Simulation summary

delafossite AgInO2, uniaxial [11-20] strain of -3% | HSE | lowest ω_opt(Γ) (< 0 if imaginary): 79.94 cm^-1
In2Ga2BN5 (I-4m2) | WC | V/N: 12 Å^3/atom
Pb3O4 (Pbam) | r²SCANh | calculated E_gap: 1.9 eV; vs observed: Pb3O4 (red lead, P42/mbc): band gap = 2.14 eV
HfZrO4 (Pc), under biaxial strain of +0.5% in the (001) plane | r²SCAN | a: 5.104 Å | length of lattice vector b: 5.077 Å | unit cell dimension c: 5.248 Å | theoretical density: 8.148 g cm⁻³ | mean NN distance: 2.069 Å | shortest center-to-vertex distance in the Zr coordination polyhedron: 2.039 Å
LuTaS4 (C2/c), uniaxial [001] strain of +1.5%, laterally clamped | rVV10 | calculated lowest direct bandgap: 0.748 eV
MgBeSi2As4 (I-4) | GGA-PBEsol | direction-averaged hole mass mh (harmonic mean): 0.250 m₀ | G_VRH: 38.22 GPa | VRH-averaged elastic modulus E: 97.30 GPa | C11: 106.8 GPa | C12: 51.48 GPa
AgIn3P2Se2 (P-4m2) | PET-OMAD-S (machine-learned potential) | G_VRH: 23.12 GPa | VRH-averaged elastic modulus E: 61.34 GPa | C11: 96.97 GPa | C12: 31.23 GPa | C13: 49.05 GPa | C33: 77.21 GPa
Cs2PtCl2Br2 (Pmm2), -1% biaxial strain in the (001) plane | GGA-PBEsol | V/N: 38 Å^3/atom
Mn3FeNi2 (P4/mmm), -3% biaxial strain in the (110) plane | r²SCAN | V/N: 12 Å^3/atom
Ni5SbTe2 (I4/mmm) | rev-vdW-DF2 | near-Fermi-level density of states (DOS, window half-width ≈ 0.2 eV): 0.708 states/eV per atom
K2Tl3InCl6 (C2), keeping the K2Tl3InBr6 lattice | GGA-PBEsol | calculated lowest direct bandgap: 2.844 eV
MgFe2O3 (Immm) | LDA | near-Fermi-level density of states (DOS, window half-width ≈ 0.4 eV): 0.461 states/eV per atom | DOS spin polarization near EF: -70.66 % | largest on-site spin moment: 3.356 Bohr magnetons
ScBiO3 (R-3) | PET-MAD-S 1.6 (machine-learned potential) | direction-averaged lattice contribution to the thermal conductivity at room temperature: 2.361 W/mK | basal-plane (⊥ c) lattice thermal conductivity at room temperature: 2.443 W/mK | lattice contribution to the c-axis thermal conductivity at room temperature: 2.196 W/mK | directionally averaged lattice thermal conductivity at room temperature without isotope scattering: 2.361 W/mK
AuIn2Ga (R3m) | AM05 | near-Fermi-level density of states (DOS, window half-width ≈ 0.2 eV): 0.346 states/eV per atom | average Fermi velocity: 10.93 10⁵ m/s
Sr2LaBiO6 (R-3) | r²SCAN | ΔEf: -2.6 eV per atom
SnTe2 (Pnnm) | r²SCAN | V/N: 36 Å^3/atom